Computed values

Q: What does HSE06 give for a Si dangling bond (backed by two O and one Si) with added CH3 near the interface of SiO2 on Si(001) (model 2) (0.9 Å into the amorphous SiO2 from interface 1) (remark: one site in one model; the defect moves or rebonds away from this site; the site was built around H, so may be tight; a lower structure may be missing; its depth differs with its charge; not checked against measurements)?
A: The CH3 binding energy (positive = bound), free-radical reference, Fermi level at the top of the Si valence band is 1.68 eV, the binding energy of CH3 relative to the free radical (positive = bound), Fermi energy at the Si gap centre is 2.24 eV and the binding energy relative to an isolated CH3 radical (positive if bound), EF at the Si conduction-band minimum is 2.80 eV.